First-principles data

SnBi in Cmce
functional: r2SCAN meta-GGA
electronic density of states near the Fermi level (within about 0.2 eV): 0.499 states/eV per atom